Task: estimate the rev-vdW-DF2//r2SCAN+rVV10 result for the reaction O-Sb(NMe2)2* + H2S → O-Sb(NMe2)(SH)* + HNMe2 (co-reactant's ligand exchange; following O-H* + Sb(NMe2)3 → O-Sb(NMe2)2* + HNMe2; the grafted Sb is bonded to one O of the surface) on hydroxylated α-cristobalite SiO2(101) with 4.9 single silanols per nm² (surface cell area 1.63 nm²) (remark: not checked against measurements).
Answer: E_ads before reaction (negative = bound) -0.43 eV, reaction energy with both reactants and products at infinite separation -0.41 eV, E_rxn with the gaseous product still adsorbed, relative to the separated reactants -0.83 eV and energy needed to release the adsorbed product into the gas phase 0.42 eV

Q: What does RPBE//r2SCAN+rVV10 give for the reaction GeH4(g) → GeH3* + H* (dissociative adsorption; GeH3 goes to the In adatom and H to the N rest atom) at an adatom and the nearest rest atom (bare In and bare N) on clean InN(000-1) 2x2, In adatom model (surface cell area 1.30 nm²) (remark: not checked against measurements)?
A: The E_ads before reaction (negative = bound) is 0.13 eV and the reaction energy from separated reactants to product is -2.76 eV.

Q: What does ωB97M-V//r2SCAN+rVV10 with a CCSD(T) cluster correction give for the reaction Ga(CH3)3(g) + H* → Ga(CH3)2* + CH4(g) (exchange with a surface group; the two bonds swap partners) at a surface Ge atom on H-covered Ge(111) (surface cell area 1.25 nm²) (remark: not checked against measurements)?
A: The E_ads before reaction (negative = bound) is -0.43 eV, the reaction energy with both reactants and products at infinite separation is -1.13 eV, the E_rxn with the gaseous product still adsorbed, relative to the separated reactants is -1.31 eV and the energy needed to release the adsorbed product into the gas phase is 0.18 eV.

Task: estimate the r2SCAN+rVV10 result for the reaction O-Sn(NMe2)3* + H2O → O-Sn(NMe2)2(OH)* + HNMe2 (co-reactant's ligand exchange; following O-H* + Sn(NMe2)4 → O-Sn(NMe2)3* + HNMe2; the grafted Sn is bonded to one O and one OH of the surface) on hydroxylated wurtzite ZnO(0001), with 5.6 bridging OH per nm² (1.08 nm² cell) (remark: not checked against measurements; the polar slab has an unscreened field).
Answer: E_ads before reaction (negative = bound) -1.30 eV, reaction energy with both reactants and products at infinite separation -0.15 eV, ΔE_rxn from the separated reactants to the separated products, at the most favourable site found -0.81 eV, E_rxn with the gaseous product still adsorbed, relative to the separated reactants -1.26 eV and energy needed to release the adsorbed product into the gas phase 1.11 eV

Q: What does rev-vdW-DF2//r2SCAN+rVV10 give for the reaction O-Y(C5H5)2* + H2O → O-Y(C5H5)(OH)* + CpH (co-reactant's ligand exchange; following O-H* + YCp3 → O-Y(C5H5)2* + CpH; the grafted Y is bonded to one O and one OH of the surface) on hydroxylated bixbyite Y2O3(111) surface with a bridging OH density of 3.1 nm⁻² (surface cell area 1.94 nm²) (remark: not checked against measurements)?
A: The E_ads before reaction (negative = bound) is -1.02 eV, the reaction energy with both reactants and products at infinite separation is 0.01 eV, the ΔE_rxn from the separated reactants to the separated products, at the most favourable site found is -0.31 eV, the E_rxn with the gaseous product still adsorbed, relative to the separated reactants is -0.41 eV and the energy needed to release the adsorbed product into the gas phase is 0.41 eV.

Q: What does rev-vdW-DF2//r2SCAN+rVV10 give for the reaction N-H* + SiH2(NEt2)2 → N-SiH2(NEt2)* + HNEt2 (first ligand exchange) on TiN(111) where the next N layer is entirely NH (surface cell area 0.93 nm²) (remark: not checked against measurements)?
A: The E_ads before reaction (negative = bound) is -0.74 eV, the reaction energy with both reactants and products at infinite separation is 0.45 eV and the ΔE_rxn from the separated reactants to the separated products, at the most favourable site found is -0.71 eV.

Q: What does HSE06-D3(BJ)//r2SCAN+rVV10 give for the etch step (*N)2(*NH)GeF + HCl(g) → (*N)2GeClF···*NH2 (HCl adding across the Ge-N back bond (to *NH); Ge in place of the reacting Si atom) on β-Si3N4(0001) (NH2: 6.0 nm⁻², NH: 6.0 nm⁻²) (1.50 nm² supercell) (remark: not checked against measurements; a proton is already shared or passed in the adsorbed state)?
A: The adsorption energy E_ads before reaction (negative = exothermic) is -1.11 eV.

Q: What does r2SCAN+rVV10 give for the ligand transfer O* + Htfac → O-H* + tfac* (tfac = trifluoroacetylacetonate), which hands tfac to a top Mg atom (originally bonded to 5 O) on clean MgO(100) surface (surface unit cell of 1.41 nm²) (remark: not checked against measurements)?
A: The E_ads before reaction (negative = bound) is -0.93 eV and the reaction energy relative to the separated reactants is -1.79 eV.

Q: What does r2SCAN+rVV10 give for the etch step (*Si)2(*SiH)SiH + HCl(g) → (*Si)2SiHCl + *SiH2 (HCl breaking the Si-Si dimer bond; biaxially strained by +2%) on H-terminated Si(100)-(2×1) (one H per dimer atom) (1.23 nm² supercell) (remark: not checked against measurements)?
A: The adsorption energy E_ads before reaction (negative = exothermic) is -0.20 eV.

Q: What does HSE06-D3(BJ)//r2SCAN+rVV10 give for the ligand transfer F* + Al(CH3)3 → CH3* + AlF(CH3)2, which hands CH3 to a top Hf atom (originally bonded to 5 F and 3 O; already with 2 CH3 in place of as many F) on fluorinated monoclinic HfO2(-111), with 18.3 F per nm² (1.31 nm² cell) (remark: not checked against measurements; the starting surface has a lower form; the surface is metastable, as it has a lower form)?
A: The E_ads before reaction (negative = bound) is -0.91 eV.

Task: estimate the rev-vdW-DF2//r2SCAN+rVV10 result for the etch step HF(g) → F (on 1 In) + H (on 1 As) (HF splitting its H-F bond, starting over In and As) on pristine InAs(110) (1.57 nm² supercell) (remark: not checked against measurements).
Answer: adsorption energy E_ads before reaction (negative = exothermic) -0.48 eV, product energy relative to the separated reactants -0.34 eV and E_product,min − E_reactants for the same dissociation, product bonding not necessarily as written -0.50 eV

Q: What does ωB97M-V//r2SCAN+rVV10 give for the reaction H(g) + SiH2Cl* → SiH2* + HCl(g) (abstraction by a radical) at a surface C atom on otherwise H-saturated diamond(001)-2×1 slab (C-H at a neighbouring site, 1.01 nm² periodic surface cell) (remark: not checked against measurements)?
A: The E_ads before reaction (negative = bound) is 0.04 eV, the reaction energy with both reactants and products at infinite separation is 0.42 eV, the E_rxn with the gaseous product still adsorbed, relative to the separated reactants is 0.25 eV and the energy needed to release the adsorbed product into the gas phase is 0.17 eV.

Q: What does rev-vdW-DF2//r2SCAN+rVV10 give for the reaction TaCl5 → TaCl4* + Cl* (dissociative adsorption) on unpassivated Al(111) surface (surface cell area 1.10 nm²) (remark: not checked against measurements)?
A: The E_ads before reaction (negative = bound) is -1.39 eV, the reaction energy from separated reactants to product is -1.69 eV and the reaction energy ΔE, separated reactants → product, at the most favorable site found is -1.90 eV.

Task: estimate the rev-vdW-DF2//r2SCAN+rVV10 result for the reaction Si2H6(g) → SiH3* + SiH3* (dissociative adsorption; SiH3 goes to the Ge atom and SiH3 to the Sn atom) at neighbouring atoms of two dimers in one row (bare Ge and bare Sn) on otherwise hydrogen-covered germanium (001)-(2×1) surface (surface cell area 2.56 nm²) (remark: not checked against measurements).
Answer: E_ads before reaction (negative = bound) -0.40 eV and reaction energy from separated reactants to product -1.59 eV

Q: What does HSE06-D3(BJ)//r2SCAN+rVV10 give for the reaction CCl4(g) → CCl3* + Cl* (dissociative adsorption; CCl3 goes to the As atom and Cl to the Ga atom) at a threefold atom at the trench's edge and the dimer atom that it bears (bare Ga and bare As) on adsorbate-free GaAs(001)-β2(2×4) (surface cell area 2.55 nm²) (remark: not checked against measurements; a carrier lies partly on the slab's underside)?
A: The E_ads before reaction (negative = bound) is -0.66 eV and the reaction energy from separated reactants to product is -2.46 eV.

Q: What does r2SCAN+rVV10 give for the reaction Al(CH3)3(g) → Al(CH3)2* + CH3* (dissociative adsorption; Al(CH3)2 goes to the N atom and CH3 to the Ga atom) at two top atoms that face each other across a trough (bare Ga and bare N) on clean GaN(10-10) (1.32 nm² cell) (remark: not checked against measurements)?
A: The E_ads before reaction (negative = bound) is -2.13 eV and the reaction energy from separated reactants to product is -2.45 eV.